Formula  Space group  Case  Method  Result
PdNiSi2  P21/m  -  SevenNet-l3i5 (machine-learned potential)  E_f -0.50 eV per atom
AuCrO2(11-20)  R-3m, No. 166  9.1 Å slab  vdW-DF-C09  electron affinity 4.25 eV